DFT results

Formula & Symmetry & Method & Result \\
\hline
Ca$_2$PdAl$_{12}$ & P4/nbm & DFT-r2SCAN & imaginary part of the interband dielectric function at 0.5 eV 83; imaginary part of the interband dielectric function at 0.75 eV 49; imaginary part of the interband dielectric function at 1 eV 37; imaginary part of the interband dielectric function at 1.25 eV 30; imaginary part of the interband dielectric function at 1.5 eV 26; imaginary part of the interband dielectric function at 2 eV 28 \\
BaMgAg$_2$Zn & Imm2 & DFT-r2SCAN & imaginary part of the interband dielectric function at 0.5 eV 99; imaginary part of the interband dielectric function at 0.75 eV 61; imaginary part of the interband dielectric function at 1 eV 44; imaginary part of the interband dielectric function at 1.25 eV 29; imaginary part of the interband dielectric function at 1.5 eV 15; imaginary part of the interband dielectric function at 2 eV 9.5 \\
CaScSe2 & P4/nmm & DFT-r2SCAN & imaginary part of the interband dielectric function at 3 eV 0.87; imaginary part of the interband dielectric function at 5 eV 7.7 \\
Ba$_2$AgZnSn$_2$ & P$\bar{6}$m2 & DFT-r2SCAN & imaginary part of the interband dielectric function at 3 eV 9.5; imaginary part of the interband dielectric function at 5 eV 6.7 \\
BaAuZn & C2/m & DFT-r2SCAN & imaginary part of the interband dielectric function at 0.5 eV 65; imaginary part of the interband dielectric function at 0.75 eV 45; imaginary part of the interband dielectric function at 1 eV 31; imaginary part of the interband dielectric function at 1.25 eV 26; imaginary part of the interband dielectric function at 1.5 eV 18; imaginary part of the interband dielectric function at 2 eV 12 \\
La3Ru3Zn8 & Immm & DFT-r2SCAN & imaginary part of the interband dielectric function at 0.5 eV 89; imaginary part of the interband dielectric function at 0.75 eV 64; imaginary part of the interband dielectric function at 1 eV 41; imaginary part of the interband dielectric function at 1.25 eV 34; imaginary part of the interband dielectric function at 1.5 eV 29; imaginary part of the interband dielectric function at 2 eV 19 \\
Hf$_5$TaN$_6$ & C2/m & DFT-r2SCAN & imaginary part of the interband dielectric function at 3 eV 1.9; imaginary part of the interband dielectric function at 5 eV 1.9 \\
MgMnZn$_4$ & F$\bar{4}$3m & DFT-r2SCAN & imaginary part of the interband dielectric function at 3 eV 16; imaginary part of the interband dielectric function at 5 eV 4.6 \\
Zr$_2$Si (dizirconium silicide) & I4/mcm & DFT-r2SCAN & imaginary part of the interband dielectric function at 0.5 eV 39; imaginary part of the interband dielectric function at 0.75 eV 36; imaginary part of the interband dielectric function at 1 eV 36; imaginary part of the interband dielectric function at 1.25 eV 27; imaginary part of the interband dielectric function at 1.5 eV 22; imaginary part of the interband dielectric function at 2 eV 19 \\
Mg4Pd2Ga3 & C2/m & DFT-r2SCAN & imaginary part of the interband dielectric function at 0.5 eV 83; imaginary part of the interband dielectric function at 0.75 eV 64; imaginary part of the interband dielectric function at 1 eV 42; imaginary part of the interband dielectric function at 1.25 eV 31; imaginary part of the interband dielectric function at 1.5 eV 26; imaginary part of the interband dielectric function at 2 eV 18 \\
Y6P5Se & C2/m & DFT-r2SCAN & imaginary part of the interband dielectric function at 3 eV 8.5; imaginary part of the interband dielectric function at 5 eV 8.7 \\
MgRhAs & P4/nmm & DFT-r2SCAN & imaginary part of the interband dielectric function at 3 eV 11; imaginary part of the interband dielectric function at 5 eV 9.3 \\
MoFeSb & F$\bar{4}$3m & DFT-r2SCAN & imaginary part of the interband dielectric function at 3 eV 23; imaginary part of the interband dielectric function at 5 eV 11 \\
Ca$_2$MgIr$_4$Ga$_3$ & P$\bar{4}$m2 & DFT-r2SCAN & imaginary part of the interband dielectric function at 3 eV 12; imaginary part of the interband dielectric function at 5 eV 4.7 \\
Mn$_2$RuN & R3m & DFT-r2SCAN & imaginary part of the interband dielectric function at 3 eV 19; imaginary part of the interband dielectric function at 5 eV 7.5 \\
NiZn$_6$ & Cmcm & DFT-r2SCAN & imaginary part of the interband dielectric function at 0.5 eV 66; imaginary part of the interband dielectric function at 0.75 eV 45; imaginary part of the interband dielectric function at 1 eV 56; imaginary part of the interband dielectric function at 1.25 eV 46; imaginary part of the interband dielectric function at 1.5 eV 32; imaginary part of the interband dielectric function at 2 eV 24 \\